Computed values

gaseous Ge(OH)(acac)⁺ (doublet, cation of: (acetylacetonato)(hydroxo)germanium) was studied in ωB97X-D3(BJ), where its center-to-ligand d<sub>min</sub>(Ge–O) equals 1.741 Å, its max. central atom-ligand distance d(Ge-O) equals 1.825 Å, its smallest O–Ge–O bond angle equals 97 deg and its ∠(O–Ge–O)_max equals 106 deg.

Within ωB97X-D3(BJ), gaseous Ge(OH)(dmap)⁺ (doublet, cation of: (1-dimethylamino-2-propoxo)(hydroxo)germanium) is found to have a center-to-ligand d<sub>min</sub>(Ge–O) of 1.756 Å, a max. central atom-ligand distance d(Ge-O) of 1.762 Å, an internuclear separation R(Ge–N) of 2.018 Å, a minimum N-Ge-O angle of 91 deg, a maximum N–Ge–O valence angle of 101 deg and a θ(O–Ge–O) of 114 deg.